First-principles data

1. hexagonal Y3Mg3IrCuAl [P-6, No. 174]: r²SCAN (remark: metallic, and in good metals electrons carry most of the heat) electron thermal conductivity at room temperature via the Wiedemann–Franz relation (PBEsol including spin–orbit interaction) 11 W/mK, bulk/shear modulus ratio 2.22, longitudinal elastic wave velocity (vl) 4.51 km/s, transverse acoustic velocity 2.39 km/s, average sound velocity 2.67 km/s, TD 284 K, κph,min 0.66 W/mK